Computed values

MoV4 in P-1, no. 2 by HSE12s → density of electronic states g(E) within roughly 0.4 eV on either side of the Fermi level 0.877 states/eV per atom